DFT-PBEsol predicts that TaN (tantalum nitride) (space group P63/mmc) has an average DOS within approximately ±0.2 eV of the Fermi level of 0.233 states/eV per atom.